Compound	Symmetry	Theory	Average volume per atom [Å³ per atom]
Li3Be2(PO4)F4	P-4	DFT-r2SCAN	10
Sc$_4$As$_2$S$_3$	P$\bar{1}$, no. 2	r2SCAN+rVV10	21